| compound | space group | functional | result |
|---|---|---|---|
| Y2MgIr3Ge4 | P-4m2 | DFT-r2SCAN | DOS at E_F with SOC 0.44 per eV per atom |
| CeNiNpS4 | P21/m | DFT-r2SCAN | DOS at E_F with SOC 0.37 per eV per atom |
| La2Ga2IBr | P3m1 | r²SCAN+rVV10 | DOS at E_F with SOC 0.13 per eV per atom |
| MgAg5Au5 | P-1 | DFT-r2SCAN | DOS at E_F with SOC 0.26 per eV per atom |
| ErV6Sn6 | P6/mmm | DFT-r2SCAN | DOS at E_F with SOC 0.30 per eV per atom |
| CaPt3 | R-3m | DFT-r2SCAN | DOS at E_F with SOC 0.55 per eV per atom; cohesive energy per atom with spin-orbit coupling (SOC) 5.18 eV/atom |
| TlMnZrTe3 | Cmcm | r²SCAN+rVV10 | DOS at E_F with SOC 0.35 per eV per atom |
| PdGa3Sn | P21/m | DFT-r2SCAN | DOS at E_F with SOC 0.31 per eV per atom |
| Pd4Ag2Au3 | C2/m | DFT-r2SCAN | DOS at E_F with SOC 0.42 per eV per atom |
| LaTaIr2Al | I-4m2 | DFT-r2SCAN | DOS at E_F with SOC 0.93 per eV per atom; cohesive energy per atom with spin-orbit coupling (SOC) 6.38 eV/atom |
| HfZrSi4 | Amm2 | DFT-r2SCAN | DOS at E_F with SOC 0.22 per eV per atom; cohesive energy per atom with spin-orbit coupling (SOC) 5.64 eV/atom |
| La4SbAsTe2 | P2/m | r²SCAN+rVV10 | DOS at E_F with SOC 0.44 per eV per atom |
| Hf3FeNi2 | Cmmm | DFT-r2SCAN | DOS at E_F with SOC 0.78 per eV per atom; cohesive energy per atom with spin-orbit coupling (SOC) 5.62 eV/atom |
| Zr3BiN | Cmcm | DFT-r2SCAN | DOS at E_F with SOC 0.55 per eV per atom |
| Mg3NiIr2In3 | P-62m | DFT-r2SCAN | DOS at E_F with SOC 0.42 per eV per atom |
| LaMgPt4Al2 | R-3m | DFT-r2SCAN | DOS at E_F with SOC 0.37 per eV per atom; cohesive energy per atom with spin-orbit coupling (SOC) 5.23 eV/atom |
| AgAu2Zn3 | Cmmm | DFT-r2SCAN | DOS at E_F with SOC 0.22 per eV per atom |
| Sc2AgSn3 | C2/c | DFT-r2SCAN | DOS at E_F with SOC 0.53 per eV per atom |
| BaPtZn2 | R3m | DFT-r2SCAN | DOS at E_F with SOC 0.55 per eV per atom |
| MgPd8Au2 | C2/m | DFT-r2SCAN | DOS at E_F with SOC 1.06 per eV per atom |
| NbW3Mo6 | P21/m | DFT-r2SCAN | DOS at E_F with SOC 0.50 per eV per atom |
| Au2Al2Sn | P63/mmc | DFT-r2SCAN | DOS at E_F with SOC 0.24 per eV per atom |
| Co3NiPt12 | P4/mmm | DFT-r2SCAN | DOS at E_F with SOC 1.00 per eV per atom; cohesive energy per atom with spin-orbit coupling (SOC) 5.12 eV/atom |
| Nb2CoIr5 | Amm2 | DFT-r2SCAN | DOS at E_F with SOC 0.39 per eV per atom; cohesive energy per atom with spin-orbit coupling (SOC) 6.74 eV/atom |
| Pu5Ga3 | I4/mcm | DFT-r2SCAN | DOS at E_F with SOC 1.25 per eV per atom |
| Au5Al2 | C2/c | DFT-r2SCAN | DOS at E_F with SOC 0.26 per eV per atom |
| Ca2Cu3AuAs4 | P-4m2 | DFT-r2SCAN | DOS at E_F with SOC 0.31 per eV per atom |
| Ni2IrPdSi2 | P4mm | DFT-r2SCAN | DOS at E_F with SOC 0.36 per eV per atom |
| La2Pd3Ga4Sn | P-4m2 | DFT-r2SCAN | DOS at E_F with SOC 0.52 per eV per atom |
| Hf2CoSb | P21/m | DFT-r2SCAN | DOS at E_F with SOC 0.50 per eV per atom |
| CaTiPt2Al | I-4m2 | DFT-r2SCAN | DOS at E_F with SOC 0.73 per eV per atom; cohesive energy per atom with spin-orbit coupling (SOC) 5.13 eV/atom |
| HfPd6Cu5 | Cmmm | DFT-r2SCAN | DOS at E_F with SOC 0.32 per eV per atom |